Calculated properties

compound, space group, theory, mean electron effective mass [m_e]
Li₂InAlSe₄, I4̄, PBEsol, 0.25